Simulation summary

The (100) surface plane of Bi₂Y₂Ba₂S (space group I4/mmm) (12.9 Å thick) was studied in r²SCAN+SOC, where its density of electronic states g(E) within roughly 0.2 eV on either side of the Fermi level equals 0.867 states/eV per atom.
Br_Cl in NbCs₂ClI₅ (space group I4mm) (1/4 substitution) was studied in HSE06 hybrid DFT, where its ΔE_sub equals 0.40 eV.
Within r²SCAN+SOC, the (001) surface plane of CuNb₂ (space group P4/nmm) (9.0 Å thick) is found to have a density of electronic states g(E) within roughly 0.2 eV on either side of the Fermi level of 0.999 states/eV per atom.
Within DFT (PBEsol), the (001) surface of V4CuTe8 (space group F-43m) (10.7 Å film) is found to have a surface energy γ of 0.45 J/m².